According to r2SCAN, Sn3Ge2SiN8 (R3m, No. 160) (under an applied pressure of 1.5 GPa) has a cell volume per atom of 11.1 A^3/atom.
At the r2SCAN level, ScZr3Al2 (P-4m2) shows a phonon-limited basal-plane resistivity at 300 K of 50.25 μΩ cm, a phonon-limited electrical resistivity ρc at 300 K of 75.00 μΩ cm, a λep of 0.414 and an electron MFP at 300 K of 3.956 nm.
At the PBE0 level, Bi2AsPSe8 (P1, No. 1) shows a calculated smallest direct gap of 2.121 eV.
According to DSH, Mg2CuGaSe4 (I-42m, No. 121) (lattice fixed to that of Mg2CuGaS4) has a calculated smallest direct gap of 3.479 eV.
At the r2SCAN level, MgLaAgP2 (P3m1, No. 156) shows an elastic modulus C13 of 45.12 GPa, an elastic modulus C33 of 136.6 GPa, an elastic modulus C44 of 42.00 GPa, a VRH Poisson's ratio of 0.250, a polycrystalline longitudinal sound velocity of 5.255 km/s and an isotropic aggregate VS of 3.035 km/s.
At the EAM (force field) level, Ta7Pt (I4/mmm, No. 139) (ε_[100] = -0.5%, uniaxial) shows a min. optical phonon freq. at Γ (imag. as negative) of 83.15 1/cm.
At the HSE03 level, YPd (Cmcm, No. 63) (ε_[010] = +1.2%, uniaxial) (remark: without LO-TO splitting) shows a maximum zone-center phonon frequency (no LO-TO splitting) of 162 1/cm.
According to WC, trigonal barium disilicide (-2.25% (11-20) biaxial strain, out-of-plane dimension fixed) has a density of states N(E) averaged over approximately EF ± 0.2 eV of 0.355 states/eV per atom and an average band velocity magnitude at EF of 5.697 10⁵ m/s.
According to SOGGA, ordered Mg0.5Hg0.5Te (Amm2, No. 38) has a calculated E_gap of 0.55 eV.
At the HSE06+D3(BJ) level, 2H-tungsten disulphide (P63/mmc, No. 194) (shear strain of +3.6% between the [0001] and [11-20] directions) shows a calculated smallest direct gap of 2.245 eV. As measured, unstrained WS2 (P63/mmc) has a smallest direct gap of 1.98 eV (300 K, A exciton transition energy, exciton binding not added).
According to PET-MAD-S 1.6 (machine-learned potential), Mo5Al (Cmmm) has a cell volume per atom of 15.4 A^3/atom.
At the PBEsol+SOC level, Hf5Cr (P4/mmm, No. 123) shows a density of states N(E) averaged over approximately EF ± 0.2 eV of 1.398 states/eV per atom, a largest atomic spin magnetic moment of 1.931 Bohr magnetons and a magnitude of the largest atomic orbital magnetic moment of 0.115 Bohr magnetons.
According to PBEsol+DMFT, MnFe3 (Pm-3n, No. 223) has a largest screened d-shell local moment in the paramagnetic phase of 2.551 Bohr magnetons and a largest instantaneous d-electron local moment of 3.090 Bohr magnetons.
At the r2SCAN level, HgTlInSnBr4 (Cm) shows a crystal density of 5.961 g cm⁻³, a mean NN distance of 3.060 angstrom, an a of 13.69 angstrom, a b lattice parameter of 4.460 angstrom, a c-axis length of 9.475 angstrom and a lattice angle β of the conventional cell of 112.6 °.
According to r2SCAN, MgBeSnPbP2As2 (P1) has a harmonic average of the effective mass of holes over crystal directions of 0.159 m_e, a highest zone-center phonon frequency of the computed cell of 534.8 1/cm and an energy relative to the composition-weighted average of MgBeSn2P2As2 and MgBePb2P2As2 in their P1 forms of -5.091 meV atom⁻¹.
At the DD-RSH-CAM level, RbBiSeTe (R3m, No. 160) (lattice fixed to that of RbBiSTe) shows a calculated E_gap of 1.85 eV.
At the PBEsol level, TaAl5 (Cm, No. 8) shows a formation energy from the elements of -0.12 eV atom⁻¹.
According to LDA, Rb2LiScF6 (Fm-3m) has a formation energy from the elements of -3.56 eV atom⁻¹.
According to HSE06, Ga3AsBi2 (P3m1) has a calculated E_gap of 0.00 eV.
At the TM level, TaFeCoSi (F-43m, No. 216) shows a density of states N(E) averaged over approximately EF ± 0.4 eV of 0.263 states/eV per atom, a spin polarization ratio near the Fermi energy of 91.26 % and a largest atomic spin magnetic moment of 1.122 Bohr magnetons.
At the r2SCAN level, ZrTiMo2Si2 (P4mm, No. 99) (remark: without LO-TO splitting) shows a maximum zone-center phonon frequency (no LO-TO splitting) of 396 1/cm.
According to SCAN+rVV10, Nb3VSn2 (Amm2, No. 38) has a formation energy from the elements of -0.19 eV atom⁻¹.
At the MACE-MPA-0 (machine-learned potential) level, Ca2Pd3Zn (R-3m, No. 166) shows a min. optical phonon freq. at Γ (imag. as negative) of 68.37 1/cm.
At the vdW-DF3-opt1 level, Hf2RhCu3 (P4mm, No. 99) (under an applied pressure of 8 GPa) shows a density of states N(E) averaged over approximately EF ± 0.2 eV of 0.491 states/eV per atom.
According to LDA, NiSnSb (R-3m, No. 166) (remark: doubtful: it includes the strain energy of another functional's geometry) has a formation energy from the elements of -0.14 eV atom⁻¹.
At the MACE-MPA-0+D3(BJ) (machine-learned potential) level, MgIn2SiO6 (R3, No. 146) shows an incompressibility of 158 GPa.
At the PBEsol level, Ca6ZrSe8 (Fm-3m, No. 225) (under biaxial strain of +2.4% in the (111) plane) (remark: without LO-TO splitting) shows a maximum zone-center phonon frequency (no LO-TO splitting) of 253 1/cm.
At the LDA level, RuCu3 (Pmmm, No. 47) (lattice fixed to that of RuIr3) shows a calculated E_gap of 0.00 eV.
According to PBEsol, Mg4IrAgGe2 (P-6m2, No. 187) has a cell volume per atom of 18.0 A^3/atom.
At the LDA level, Zr2N2O (I4/mmm, No. 139) (+1.6% (001) biaxial strain, out-of-plane dimension fixed) shows a calculated E_gap of 1.43 eV.
At the PBEsol+SOC level, Eu4Sb2O (I4/mmm, No. 139) shows a calculated E_gap of 0.00 eV.
According to HISS, Cd3Hg2SeTe4 (R3m) (-2.4% biaxial strain in the (10-10) plane) has a cell volume per atom of 32.6 A^3/atom.